DFT results

According to HSE06-D3(BJ)//r2SCAN+rVV10, the reaction GeH3SiH3(g) → GeH2SiH3* + H* (dissociative adsorption; GeH2SiH3 goes to the Si adatom and H to the Si rest atom) at an adatom and the nearest rest atom (bare Si and bare Si) on unpassivated Si(111)-2×2 surface with silicon adatoms (1.54 nm² simulation cell) (remark: r2SCAN+rVV10 missed its lab check on barriers) has an activation barrier (from the adsorbed state) of 0.41 eV, a transition-state energy (relative to the separated reactants) of -0.13 eV, a reverse barrier of 2.24 eV and an overall barrier (largest rise from any state to a later one) of 0.41 eV.

At the rev-vdW-DF2//r2SCAN+rVV10 level, the etch step (*N)2SnF2 + HF(g) + H2O(g) → (*N)SnF3···*NH + H2O(g) (HF adding across the Sn-N back bond, with H2O as the proton's relay; once the site has reacted with 1 HF; Sn in place of the reacting Si atom; the site also has a dative bond to *NH2) on β-Si3N4(0001) with 6.0 NH2 and 6.0 NH per nm² (1.50 nm² cell) (remark: r2SCAN+rVV10 missed its lab check on barriers; a proton is already shared or passed in the adsorbed state) shows an activation barrier (from the adsorbed state) of 0.75 eV.